DFT results

DFT-r2SCAN predicts that Ca2SnO4 (Pbam, No. 55) has a heat of formation of -2.73 eV atom⁻¹.
a learned potential, on a structure that it relaxed and DFT didn't gives Ta2Ge (I4/mcm, No. 140) (partner: Cu(001), face: (0 0 1)) an adhesion work with the copper (001) surface predicted by a machine-learned interatomic potential on its own optimized geometry, without DFT optimization of 3.88 J/m2 and a wetting ratio with the copper (001) surface predicted by a machine-learning force field on a geometry optimised by that force field and not by DFT of 1.02.
r2SCAN+rVV10 with HSE06 band edges gives orthorhombic BaPdS2(010) with an ε-GaSe(0001) overlayer, lattice match 2 a valence band offset E_v(GaSe) − E_v(BaPdS2) of -0.720 eV and a conduction band offset E_c(GaSe) − E_c(BaPdS2) of -0.142 eV.
G0W0 from r2SCAN (with r2SCAN's spin-orbit coupling added) gives Ge2SiAs4 (I-4) a minimum vertical band gap from one-shot GW with spin-orbit coupling of 0.79 eV and a calculated energy difference between the lowest direct and fundamental quasiparticle gaps (G₀W₀ including spin–orbit coupling) of 0.32 eV.